First-principles data

Task: estimate the ωB97M-V//ωB97X-D3(BJ) result for the gas-phase DEA reaction BHF + e⁻ → BF + H⁻ (remark: not checked against measurements).
Answer: thermochemical threshold energy at 0 K 1.18 eV

Q: What does r²SCAN give for amorphous Ta2N with an Ta vacancy (mean over sites) (remark: not checked against measurements; a learned potential made the glass; sites were chosen for an easy hop of the host's atom)?
A: The barrier for a neighbouring Ta atom to hop in is 0.67 eV.

Q: What does RPBE-D3//r2SCAN+rVV10 give for XeF2 adsorbed on H-terminated Si(111), with one H on each top Si atom (coverage 0.87 per nm², reacted: split into Xe (unbound), F (on Si) and HF (with H from the surface, unbound), 2 Xe-F bonds opened) (remark: not checked against measurements; other products may be lower)?
A: The reactive adsorption energy from the gas (negative if exothermic) is -5.28 eV.

Task: estimate the r2SCAN ΔSCF result for an O atom (neighbours Ga at 1.87 Å (which has 4 O), Zn at 1.98 Å (3 O), Zn at 2.01 Å (5 O), Zn at 2.15 Å (4 O); 2.55 Å from the defect) at an O vacancy holding one H (charge +1; as H on metal; the missing O was bonded to 1 In and 3 Zn; nearest metals Zn at 1.9 Å, Zn at 1.9 Å, Zn at 1.9 Å, In at 2.4 Å and Zn at 3.4 Å) in amorphous 1:1:4 indium-gallium-zinc oxide (remark: not checked against measurements; a learned potential made the glass; without the cell's charged background, about 0.2 eV higher per unit of positive charge).
Answer: core-level O 1s binding-energy shift (relative to its element's mean in the defect-free film) 0.14 eV

Q: What does HSE06 ΔSCF on r2SCAN+rVV10 geometries give for a Si atom (in a molecule with no bond to the surface; bonded to 3 O and C) of intact adsorbed (3-aminopropyl)triethoxysilane on hydroxylated α-cristobalite SiO2(101) (single silanols, 4.9 OH/nm²) (coverage 0.61 per nm²) (remark: its lab check passed, but had no case like this)?
A: The core-level Si 2p3/2 binding energy (from the vacuum level of the adsorbate-free surface, calibrated to one measured line) is 107.26 eV and the core-level Si 2p3/2 binding-energy shift (relative to the substrate's own line) is -1.43 eV.

Q: What does CCSD(T)//ωB97X-D3(BJ) give for H atom elimination from SnH2I upon gas-phase electron capture to leave the SnHI⁻ anion (remark: not checked against measurements)?
A: The thermochemical threshold energy at 0 K is 0.00 eV.

Task: estimate the HSE06 on r2SCAN geometries result for an O atom (bonded to 1 Ga and 2 Zn; 2.69 Å from the defect) at an O vacancy holding two H (charge 0; as two H on metals; the missing O was bonded to 2 In, 1 Ga and 1 Zn; nearest metals Ga at 1.7 Å, Zn at 2.0 Å, In at 2.2 Å, In at 2.6 Å and Zn at 3.3 Å) in amorphous phase of InGaZnO4 (3 K/ps quench) (remark: such values missed their lab check; a learned potential made the glass).
Answer: quadrupole coupling C_Q of ¹⁷O 6.10 MHz

Task: estimate the rev-vdW-DF2 result for C2H2* dissociation to CHC* + H* at the (111) surface of iridium (remark: this method missed its lab check).
Answer: activation barrier from the adsorbed reactant 1.34 eV and energy of the transition state relative to the gas-phase reactant -1.72 eV

Task: estimate the r2SCAN+rVV10 result for the reaction 1/2 Br2(g) → Br(surface) on initially bare Ru(0001), after adsorbing 7.9 Br per nm² (0.76 nm² cell) (remark: this method missed its lab check).
Answer: mean reaction energy (from zero up to this coverage) -2.26 eV and mean reaction energy (from 5.3 per nm² up to this coverage) -1.16 eV

Task: estimate the r2SCAN molecular dynamics result for a primary knock-on silicon atom in Si3N4 (β-Si3N4 structure, bonded to 4 N, 182-atom cell at 0 K, kicked along [-0.11 -0.13 0.24 1], 23° from pointing at a bonded neighbour, on a line that passes 0.7 Å from the N atom 1.6 Å ahead, one trajectory after a recoil of 56.3 eV).
Answer: potential energy over the perfect crystal's (at 36.29 fs) 38.92 eV, potential energy over the perfect crystal's (at 54.89 fs) 41.85 eV, potential energy over the perfect crystal's (at 83.69 fs) 32.43 eV, potential energy over the perfect crystal's (at 123.56 fs) 29.76 eV, potential energy over the perfect crystal's (at 184.13 fs) 26.19 eV and potential energy over the perfect crystal's (at 275.3 fs) 23.40 eV

Q: What does optB88-vdW//PBE0-D3(BJ) give for the gas-phase reaction SiH3F → SiHF + H2 (remark: not checked against measurements)?
A: The reaction enthalpy at 298 K is 185.8 kJ/mol.

Task: estimate the optB88-vdW on rev-vdW-DF2 geometries result for an ordered monolayer of the phosphonic acid C8H19O3P (R-PO(OH)2 → RPO3H* + ½ H2, R = octyl) on clean molybdenum (110) surface (4.77 molecules per nm², 1 per cell) (remark: this kind of calculation missed its lab check; such changes were mostly too negative; noisy by about 0.05 eV).
Answer: change in work function on coating -2.73 eV